Calculated properties

Ti₂SbSe₆ in C2/m by r2SCAN+rVV10 => nearest-neighbour bond length d(Ti–Se) 2.51 angstrom, nearest-neighbour bond length d(Sb–Se) 2.71 angstrom
C₁₆H₂₀O₂ in P-1 by r2SCAN+rVV10 => nearest-neighbour bond length d(C–H) 1.08 angstrom, nearest-neighbour bond length d(C–O) 1.35 angstrom, minimum C–C interatomic distance 1.37 angstrom
Li₃CsCl₄ in Cmcm by DFT-r2SCAN => nearest-neighbour bond length d(Li–Cl) 2.37 angstrom, nearest-neighbour bond length d(Cs–Cl) 3.45 angstrom
Nb₉Co₂S₆ in P-62m by DFT-r2SCAN => nearest-neighbour bond length d(Nb–S) 2.41 angstrom, nearest-neighbour bond length d(Co–Nb) 2.51 angstrom
Ba7Ca2Mn3Cr2O20 in C2/m by r2SCAN+U => nearest-neighbour bond length d(Cr–O) 1.66 angstrom, nearest-neighbour bond length d(Mn–O) 1.85 angstrom, nearest-neighbour bond length d(Ca–O) 2.18 angstrom, nearest-neighbour bond length d(Ba–O) 2.67 angstrom
GaMgRb₂Sb₂ in Ibam by r2SCAN+rVV10 => nearest-neighbour bond length d(Ga–Sb) 2.89 angstrom, nearest-neighbour bond length d(Mg–Sb) 2.91 angstrom, nearest-neighbour bond length d(Rb–Sb) 3.65 angstrom
InMg₃Te₄ in I-42m by r2SCAN+rVV10 => nearest-neighbour bond length d(Mg–Te) 2.77 angstrom, nearest-neighbour bond length d(In–Te) 2.99 angstrom
Zn₅Rh in Immm by DFT-r2SCAN => minimum Zn–Zn interatomic distance 2.44 angstrom, nearest-neighbour bond length d(Rh–Zn) 2.62 angstrom
NaPbErCl6 in P-31c by r2SCAN+rVV10 => nearest-neighbour bond length d(Er–Cl) 2.61 angstrom, nearest-neighbour bond length d(Na–Cl) 2.74 angstrom, nearest-neighbour bond length d(Pb–Cl) 2.89 angstrom
AlVTi₂ in Cmcm by DFT-r2SCAN => nearest-neighbour bond length d(Ti–Al) 2.72 angstrom, nearest-neighbour bond length d(Ti–V) 2.74 angstrom
La6PtAs2Se3 in C2/m by r2SCAN+rVV10 => nearest-neighbour bond length d(La–Pt) 2.98 angstrom, nearest-neighbour bond length d(La–As) 3.01 angstrom, nearest-neighbour bond length d(La–Se) 3.07 angstrom
Pt₄Rh₃Fe₂ in C2/m by DFT-r2SCAN => nearest-neighbour bond length d(Fe–Rh) 2.65 angstrom, nearest-neighbour bond length d(Rh–Pt) 2.69 angstrom, minimum Pt–Pt interatomic distance 2.71 angstrom
Fr2Ag2SeS in P21/m by r2SCAN+rVV10 => nearest-neighbour bond length d(Ag–S) 2.36 angstrom, nearest-neighbour bond length d(Ag–Se) 2.47 angstrom, nearest-neighbour bond length d(Fr–S) 3.52 angstrom, nearest-neighbour bond length d(Fr–Se) 3.59 angstrom
PdCaSb₂ in Cmcm by r2SCAN+rVV10 => nearest-neighbour bond length d(Pd–Sb) 2.59 angstrom, nearest-neighbour bond length d(Ca–Sb) 3.33 angstrom
La2Ni4ZnSb3 in P-4m2 by DFT-r2SCAN => nearest-neighbour bond length d(Ni–Sb) 2.50 angstrom, nearest-neighbour bond length d(Ni–Zn) 2.50 angstrom, nearest-neighbour bond length d(La–Ni) 3.30 angstrom
ULi₆KO₆ in R-3m by r2SCAN+U => nearest-neighbour bond length d(Li–O) 1.95 angstrom, nearest-neighbour bond length d(U–O) 2.17 angstrom, nearest-neighbour bond length d(K–Li) 3.02 angstrom
Li2CaPbF8 in I-4 by DFT-r2SCAN => nearest-neighbour bond length d(Li–F) 1.89 angstrom, nearest-neighbour bond length d(Pb–F) 2.15 angstrom, nearest-neighbour bond length d(Ca–F) 2.30 angstrom
AlGa₂MnSe₆ in C2/c by DFT-r2SCAN => nearest-neighbour bond length d(Ga–Se) 2.39 angstrom, nearest-neighbour bond length d(Al–Se) 2.53 angstrom, nearest-neighbour bond length d(Mn–Se) 2.56 angstrom
CrK₆P₄ in P6₃mc by r2SCAN+rVV10 => nearest-neighbour bond length d(Cr–P) 2.19 angstrom, nearest-neighbour bond length d(K–P) 3.20 angstrom
C11H9ClO4 in P21 by r2SCAN+rVV10 => nearest-neighbour bond length d(C–H) 1.08 angstrom, nearest-neighbour bond length d(C–O) 1.22 angstrom, minimum C–C interatomic distance 1.35 angstrom, nearest-neighbour bond length d(C–Cl) 1.73 angstrom
Sn₂Hg₂YbCa in P3m1 by DFT-r2SCAN => nearest-neighbour bond length d(Hg–Sn) 2.89 angstrom, nearest-neighbour bond length d(Yb–Hg) 3.13 angstrom, nearest-neighbour bond length d(Ca–Hg) 3.14 angstrom
Bi₃Rb₄SbSe₈ in R-3m by r2SCAN+rVV10 => nearest-neighbour bond length d(Sb–Se) 2.92 angstrom, nearest-neighbour bond length d(Bi–Se) 2.96 angstrom, nearest-neighbour bond length d(Rb–Se) 3.39 angstrom
SrPdSi2 in Cmcm by DFT-r2SCAN => nearest-neighbour bond length d(Pd–Si) 2.43 angstrom, minimum Si–Si interatomic distance 2.44 angstrom, nearest-neighbour bond length d(Sr–Si) 3.25 angstrom
VRh₃Na₄S₈ in R-3m by DFT-r2SCAN => nearest-neighbour bond length d(Rh–S) 2.40 angstrom, nearest-neighbour bond length d(V–S) 2.46 angstrom, nearest-neighbour bond length d(Na–S) 2.80 angstrom